tetragonal scheelite bismuth vanadate in No. 88, under biaxial strain of +2% in the (001) plane by PBEsol -> strain energy per atom 6.588 meV per atom, mean in-plane stress (negative in compression) 4.076 GPa
Ga4In2PSb5 in No. 156, under biaxial strain of -1.2% in the (11-20) plane by MACE-MPA-0 (machine-learned potential) -> strain energy per atom 2.561 meV per atom, mean in-plane stress (negative in compression) -1.141 GPa